{"compound": "TiAl", "space_group": "P4/mmm", "system": "lattice fixed to that of MnAl", "method": "HSEsol", "calculated electronic band gap [eV]": 0.00, "expt.": "unstrained TiAl (phase not stated): band gap = 0 eV (metallic, no gap)"}
{"compound": "Cu2ZnCl4", "space_group": "P-42m", "method": "r²SCAN", "enthalpy of formation [eV per atom]": -0.91}